Computed values

r2SCAN+rVV10 predicts that a gain peak (mostly the antisymmetric deformation of CH3 bonded to C) in the infrared difference spectrum (after less before, reacting groups only, field normal to the surface, 20 cm-1 line width) of the step O-H* + Si(nPr)Cl3 → O-Si(nPr)Cl2* + HCl on a-SiO<sub>2</sub> (4.1 OH/nm²) (slab model with a cell area of 1.5 nm²) (remark: such values missed their lab check in r2SCAN+rVV10; one small patch, and a learned potential made the glass; the product may have lower forms) has a harmonic wavenumber of 1488 cm-1. PBEsol gives the band of the antisymmetric deformation of CH3 bonded to Ge (2 modes per cell) at the reacting site after the step SiH3CH3(g) → SiH3* + CH3* (at neighbouring atoms of two dimers in one row (bare Ge and bare Ge)) on Si (001) (2×1 phase, H-capped elsewhere) (slab model with a cell area of 2.4 nm²) (remark: the product may have lower forms) a harmonic wavenumber (intensity-weighted mean) of 1378 cm-1.